Computed values

crystal & symmetry & system & theory & result \\
\hline
Ba$_{2}$CaBi$_{2}$ & P-3m1 & - & HISS & average electron effective mass 0.13 m_0 \\
NaLi$_{3}$B$_{2}$F$_{10}$ & C2/m & +1% biaxial strain in the (001) plane & HSE06 hybrid DFT & theoretical band gap 9.52 eV \\